Computed values

When a (101) slab of copper monoxide [No. 131] (slab thickness = 7.6 Å) is calculated with r²SCAN+D3(BJ), the E_vac − E_F is 5.45 eV. In the lab, CuO (C2/c) shows a work function of 5.34 eV (photoelectric threshold of semiconductor, surface possibly not fully clean).
When a (112̄0) slab of wurtzite zinc monosulfide (slab thickness = 7.7 Å) is calculated with PBEsol, the theoretical smallest valence-to-conduction band gap at the same k-point is 3.059 eV. Measurements on bulk ZnS (2H, P63mc) find a band gap of 3.91 eV (2 K, gap at Gamma).
When the (11-20) surface of TiP-type HfAs [P63/mmc] (7.5 Å film) is calculated with MACE-MPA-0 (machine-learned potential), the surface energy per unit area is 1.31 J/m2.
When a neutral Vac(Mo) center (site 2 of 2) in TiMoN₂ [No. 156] (periodic cell with 32 atoms) is calculated with r²SCAN+rVV10, the D(E) averaged from about 0.4 eV below to about 0.4 eV above E_F is 0.493 states/eV per atom.
We ran SCAN on a neutral Vac(Ga) center in GaAlBAs₃ [No. 156] (periodic cell with 24 atoms) (remark: doubtful) and found that its net μ_spin per cell is 1.037 μB.
When CoNiPt6Si8 [Cm] is calculated with revTPSS, the D(E) averaged from about 0.4 eV below to about 0.4 eV above E_F is 0.262 states/eV per atom.
We ran r2SCAN on HfMoO₅ [No. 8] and found that its CBM effective mass is 1.07 m₀.
We ran r2SCAN on Zr₂HfTiGe₄Si₄ [No. 5] and found that its formation energy is -0.46 eV atom⁻¹.
When a Zn(Cd) center in Li₄PdCdIn₂ [No. 160] (1 out of 4) is calculated with PBE, the D(E) averaged from about 0.4 eV below to about 0.4 eV above E_F is 0.338 states/eV per atom.
When HfZrS4 [C2/m] is calculated with r²SCAN+rVV10, the theoretical smallest valence-to-conduction band gap at the same k-point is 1.016 eV.
When As substituting for Se (site 4 of 5) in Hf3SSe5 [P3m1] (20% As) is calculated with PBE0 (remark: doubtful: the moment doesn't fit the electron count, so bands are partly filled on this k-mesh), the theoretical occupied-unoccupied gap is 0.000 eV, the net μ_spin per cell is 0.500 μB and the maximum local spin moment is 0.199 μB.
When RbInTe₂ [No. 140] is calculated with PET-OMAD-S (machine-learned potential), the V/N is 35.2 A^3/atom.